| formula | symmetry | method | Poisson's ratio from the Hill-averaged bulk and shear moduli | aggregate compressional wave velocity VP [km/s] | vt (polycrystal) [km/s] | ΘD (elastic) [K] |
|---|---|---|---|---|---|---|
| niobium antimonide NbSb | P2_13, no. 198 | HSE06 | 0.270 | 5.400 | 3.030 | 371.7 |
| chromium aluminum phosphide Cr6AlP | Pm-3, no. 200 | PBEsol | 0.246 | 8.179 | 4.745 | 700.6 |